Calculated properties

formula  space group  functional  volume per atom [Å3/atom]
TaNb3S8  P2/m  PBEsol  18.9